Compound	Space group	Case	Theory	Remark	Result	experiment
indium (In)	I4̄3d, cubic	-	r²SCAN+rVV10	-	magnetization M 0.00 μB/atom	-
dicobalt phosphide (Co₂P)	Pnma, orthorhombic	-	r²SCAN	-	crystallographic density D_x 7.75 g cm⁻³; formation energy with respect to competing phases 50 meV atom⁻¹; cohesion energy 4.69 eV/atom; D(E_F) 0.25 per eV per atom	density = 7.55 g/cm³ (theoretical density)
MgCo₂Zn	I4/mmm, tetragonal	-	r²SCAN	the magnetic order is undecided	magnetization M 0.67 μB/atom	-
CsNb₁₃Bi₂	P4/nmm, tetragonal	without spin polarization	r²SCAN+rVV10	-	cell volume per atom 23.9 Å³/atom	-
CsY₃Ga₂Te₄	P2/m, monoclinic	-	HSE	-	calculated VBM–CBM gap 0.00 eV	-
Zr2Ni7	C2/m	-	r²SCAN	-	modulus of rigidity 81 GPa; Young's modulus of elasticity 213 GPa	-
CsPr3Ru4Ir4Sn2Si6	P-4m2	-	r²SCAN	-	ΔH_f -0.81 eV/atom	-
Cs9Ag3As2I6	R-3m	-	r²SCAN+rVV10	-	crystallographic density D_x 4.82 g cm⁻³; formation energy with respect to competing phases 25 meV atom⁻¹; cohesion energy 2.79 eV/atom	-
Ge3SiTe4	Pmn21	-	r²SCAN+rVV10	-	crystallographic density D_x 5.96 g cm⁻³; formation energy with respect to competing phases 110 meV atom⁻¹; cohesion energy 3.32 eV/atom	-
TaMn₇Si₈	R3, rhombohedral	-	r²SCAN	-	ΔH_f -0.28 eV/atom	-
(001)-oriented V₅Si₁₄ surface	C2, monoclinic	-	r²SCAN	-	work function 4.73 eV	-
thallium niobate (TlNbO₃)	P4mm, tetragonal	(110) surface plane	r²SCAN	-	surface energy 0.54 J/m^2	-
(001)-oriented Al₂GeS surface	I4̄2d, tetragonal	-	r²SCAN	-	surface energy 0.98 J/m^2	-
Rh₂InSn₂Sb	Fmm2, orthorhombic	-	r²SCAN	-	modulus of rigidity 53 GPa; Young's modulus of elasticity 140 GPa	-
OsInGa2	P42/mnm	-	r²SCAN+rVV10	-	modulus of rigidity 71 GPa; Young's modulus of elasticity 179 GPa	-
scandium niobate (ScNbO₄)	C2/m, monoclinic	-	r²SCAN	-	ΔH_f -3.35 eV/atom	-